First-principles data

PBEsol predicts that the band of the O-H stretch of hydrogen-bonded OH bonded to Hf and Si (one mode per cell) at the reacting site after the step Ge-O-H* + HfCl4 → Ge-O-HfCl3* + HCl (earlier: GeCl4 binds at O-H and loses Cl as HCl, then H2O replaces the grafted group's Cl with OH, releasing HCl (three times)) on α-cristobalite SiO2(101) with 4.9 single silanols per nm² (1.6 nm² cell) (remark: not checked against measurements; the product may have lower forms) has an IR intensity per cell with the field normal to the surface of 3.3 km/mol.